Calculated properties

Calculations on an N atom (in H5N2Si; bonded to 2 H and N) of the adsorbed product of the step N-SiH2Cl* + N2H4 → N-SiH2(NHNH2)* + HCl (earlier: SiH2Cl2 binds at N-H and loses Cl as HCl) on β-Si3N4(0001) with 6.0 NH2 and 6.0 NH per nm² (coverage 0.67 per nm²) with PBEsol ΔSCF on r²SCAN+rVV10 geometries (remark: not checked against measurements; the product may have lower forms) yield a ΔEB(N 1s) relative to N coordinated by 2 H and one N in N2H4 gas of -1.88 eV.
With HSE06 ΔSCF on r²SCAN geometries, we obtain for W_i in wurtzite GaN (charge 0, atom: N with 1 W at 1.81 Å and 2 Ga at 1.86 to 1.98 Å, 1.8 Å from the defect) (remark: such values missed their lab check; metastable, as the same atoms form a lower defect) a N 1s binding energy shift with respect to the pristine bulk of -0.65 eV.